First-principles data

CeMoO8Zr2 (Cmmm, No. 65) was studied in r2SCAN+U, where its molybdenum 4d occupation number per atom equals 3.6, its occupied Mo 4d band center relative to the valence band maximum equals -3.58 eV, its oxygen 2p occupation number per atom equals 4.8 and its occupied O 2p band center relative to the valence band maximum equals -3.39 eV.

Within r²SCAN, BaAsO3 (P1) is found to have an oxygen 2p occupation number per atom of 5.1 and an occupied O 2p band center relative to the valence band maximum of -2.41 eV.

Ca3HfN6Zr2 (C2/m, No. 12) was studied in r²SCAN, where its hafnium 5d occupation number per atom equals 2.0, its occupied Hf 5d band center relative to the valence band maximum equals -2.84 eV, its zirconium 4d occupation number per atom equals 2.1, its occupied Zr 4d band center relative to the valence band maximum equals -2.83 eV, its nitrogen 2p occupation number per atom equals 4.4 and its occupied N 2p band center relative to the valence band maximum equals -2.19 eV.

Ba6Sb2PN (P21/c) was studied in r2SCAN+rVV10, where its barium 5p occupation number per atom equals 6.0, its occupied Ba 5p band center relative to the valence band maximum equals -13.38 eV, its antimony 5s occupation number per atom equals 1.8, its occupied Sb 5s band center relative to the valence band maximum equals -8.05 eV, its antimony 5p occupation number per atom equals 4.8 and its occupied Sb 5p band center relative to the valence band maximum equals -1.25 eV.